| compound | space group | theory | structural energy difference relative to the P-62m form [meV/atom] |
|---|---|---|---|
| NaO | P63/mmc | MACE-MPA-0 (machine-learned potential) | 419.3 |